First-principles data

| Crystal | Space group | System | Theory | Remark | Result | observed |
|---|---|---|---|---|---|---|
| CoPd5 | Cmmm | spins parallel | DFT-LDA | - | computed band gap 0.00 eV | - |
| Ni2Ag2In5Bi | P3m1 | -1.5% biaxial strain in the (0001) plane | DFT (PBEsol) | - | average volume per atom 20.4 Å³ per atom | - |
| Ga$_{2}$N$_{5}$Sc$_{3}$ | C2/m | - | SevenNet-l3i5 (machine-learned potential) | without LO-TO splitting | highest phonon wavenumber at q = 0 (without LO–TO splitting) 584 cm-1 | - |
| C$_{3}$CrTaW$_{2}$ | R3m | pressurized to 6 GPa | r2SCAN meta-GGA | - | near-Fermi-level density of states (DOS, window half-width ≈ 0.2 eV) 0.504 states/eV per atom | - |
| HIMnO | Pmc2$_{1}$ | -3% equibiaxial strain in (010) | DFT (PBEsol) | - | net magnetization 0.00 Bohr magnetons per atom | - |
| K3Ag3SbAs | R3m | at 6 GPa | r2SCAN meta-GGA | - | average volume per atom 24.9 Å³ per atom | - |
| Sc2Bi2TeSe | P4mm | -1% biaxial strain in the (100) plane | r2SCAN meta-GGA | - | average volume per atom 26.0 Å³ per atom | - |
| AlCo$_{2}$Sn$_{2}$ | P$\bar{3}$m1 | - | HSE06 hybrid DFT | - | elastic stiffness constant C$_{33}$ 262.9 GPa; elastic stiffness constant C$_{44}$ 82.17 GPa; Poisson's ratio from the Hill-averaged bulk and shear moduli 0.288; longitudinal acoustic velocity (polycrystalline average) 5.469 km/s; transverse elastic wave velocity in the polycrystal 2.983 km/s; θ$_{D}$^el 397.0 K | - |
| Ge$_{4}$NiPd$_{5}$ | Pm | uniaxial ε_[100] = +1.5%, ε$_{⊥}$ = 0 | DFT-LDA | - | near-Fermi-level density of states (DOS, window half-width ≈ 0.2 eV) 0.211 states/eV per atom | - |
| AgBaCrTe$_{3}$ | P2$_{1}$/m | collinear AFM, moments changing sign from one (010) plane to the next | DFT (PBEsol) | - | net magnetization 0.00 Bohr magnetons per atom | - |
| CS2 | P42/mnm | - | HSE06+D3 | - | computed direct band gap 4.065 eV | - |
| thortveitite-type In2Ge2O7 | C2/m | - | HSE06 hybrid DFT | - | computed band gap 3.86 eV | band gap 4.43 eV |
| rhombohedral La$_{2}$MnNiO$_{6}$ | R$\bar{3}$ | - | MACE-MPA-0 (machine-learned potential) | - | average volume per atom 12.1 Å³ per atom | - |
| CrF$_{6}$Rh | P$\bar{3}$1c | - | r2SCAN meta-GGA | - | formation energy -2.42 eV/atom | - |
| Nb2CoAl4 | Cm | spins alternating (001) planes | r²SCAN+rVV10 | - | near-Fermi-level density of states (DOS, window half-width ≈ 0.4 eV) 0.413 states/eV per atom; largest local magnetic moment (spin contribution) 1.499 μB | - |
| HgTe$_{5}$Zn$_{4}$ | R3m | +1% uniaxial deformation along [0001] | DFT (PBEsol) | - | electron effective mass m* 0.05 m_0 | - |
| CsCuF$_{6}$ | R$\bar{3}$ | +1.5% equibiaxial strain in (10$\bar{1}$0) | DD-RSH-CAM | - | computed direct band gap 6.204 eV | - |
| F$_{6}$HfMn | Fm$\bar{3}$m | all spins aligned parallel | N12 | - | largest local magnetic moment (spin contribution) 4.568 μB | - |
| Co$_{2}$GaLa$_{2}$ | R$\bar{3}$m | - | DFT (PBEsol) | - | lowest optical phonon frequency at Γ (imaginary shown as negative) 34.01 cm-1 | - |
| LiTaO2 | P63/mmc | - | HSE06 hybrid DFT | - | average volume per atom 9.4 Å³ per atom | - |
| Pd4Te3SeCl8 | Cm | - | MACE-MPA-0+D3(BJ) (machine-learned potential) | - | average volume per atom 23.2 Å³ per atom | - |
| rhombohedral CoLa$_{2}$MnO$_{6}$ | - | - | AM05 | - | average volume per atom 11.3 Å³ per atom | - |
| TiNiSi-type GePtTi | - | - | TM | - | computed band gap 0.00 eV | - |
| Ta2Al | I4/mmm | - | HSE06 hybrid DFT | - | near-Fermi-level density of states (DOS, window half-width ≈ 0.2 eV) 0.714 states/eV per atom; average electron speed at the Fermi level 4.034 10⁵ m/s | - |